With DFT (r2SCAN), we obtain for Sc₃Ru₂Zn in P3̄m1 a N(E_F) of 0.42 per eV per atom.